Calculated properties

Crystal  Symmetry  Theory  Remark  Result
ordered Mg₂.₅Zn₀.₅N₂  Pmmn  r2SCAN meta-GGA  -  elastic constant (C11) 245 GPa; elastic constant (C12) 65.5 GPa; elastic constant (C13) 56.7 GPa; elastic constant (C22) 223 GPa; elastic constant (C23) 57.6 GPa; elastic constant (C33) 280 GPa
Ir₂AuSi₄  R3̄m  r2SCAN meta-GGA  elastically unstable  elastic constant (C11) 180 GPa; elastic constant (C12) 150 GPa; elastic constant (C13) 89.6 GPa; elastic constant (C33) 389 GPa; elastic constant (C44) -2.1 GPa; elastic constant (C14) -3.3 GPa
MnIn₂SbO₈  Cmmm  r2SCAN+U  -  elastic constant (C11) 413 GPa; elastic constant (C12) 42.8 GPa; elastic constant (C13) 152 GPa; elastic constant (C22) 296 GPa; elastic constant (C23) 97.6 GPa; elastic constant (C33) 374 GPa
Mg₂Rh₃Ga  Cmmm  r2SCAN meta-GGA  -  elastic constant (C44) 93.7 GPa; elastic constant (C55) 86.2 GPa; elastic constant (C66) 70.1 GPa
K2CeSc2Se6  C2/m  r2SCAN+rVV10  -  elastic constant (C44) 18.0 GPa; elastic constant (C55) 16.8 GPa; elastic constant (C66) 26.6 GPa; elastic constant (C15) -6.5 GPa; elastic constant (C25) 8.1 GPa; elastic constant (C35) 0.4 GPa
Co(AsF₃)₂(AsF₆)₂  P2₁/c  r2SCAN+U+rVV10  -  elastic constant (C44) 9.9 GPa; elastic constant (C55) 10.2 GPa; elastic constant (C66) 10.6 GPa; elastic constant (C15) 2.5 GPa; elastic constant (C25) 0.2 GPa; elastic constant (C35) 3.8 GPa
Zr₃Mn₂Ga₆  Pmmn  r2SCAN meta-GGA  -  elastic constant (C11) 192 GPa; elastic constant (C12) 44.8 GPa; elastic constant (C13) 53.0 GPa; elastic constant (C22) 200 GPa; elastic constant (C23) 63.3 GPa; elastic constant (C33) 217 GPa
Ni₃Rh₃Ir₂  C2/m  r2SCAN meta-GGA  -  elastic constant (C11) 485 GPa; elastic constant (C12) 125 GPa; elastic constant (C13) 199 GPa; elastic constant (C22) 469 GPa; elastic constant (C23) 192 GPa; elastic constant (C33) 397 GPa
Nb3C2P  P63/mmc  r2SCAN meta-GGA  -  elastic constant (C11) 419 GPa; elastic constant (C12) 130 GPa; elastic constant (C13) 201 GPa; elastic constant (C33) 432 GPa; elastic constant (C44) 204 GPa
C₄H₁₀CuN₂O₄  C2/m  r2SCAN+rVV10  -  elastic constant (C44) 4.0 GPa; elastic constant (C55) 21.5 GPa; elastic constant (C66) 2.9 GPa; elastic constant (C15) -8.9 GPa; elastic constant (C25) -0.6 GPa; elastic constant (C35) -9.1 GPa
LiSr₂Al(CN₂)₄  C2/c  r2SCAN meta-GGA  elastically unstable  elastic constant (C46) 2.5 GPa
W₄Mo₅Cr  P4/mmm  r2SCAN meta-GGA  -  elastic constant (C11) 512 GPa; elastic constant (C12) 177 GPa; elastic constant (C13) 180 GPa; elastic constant (C33) 514 GPa; elastic constant (C44) 113 GPa; elastic constant (C66) 120 GPa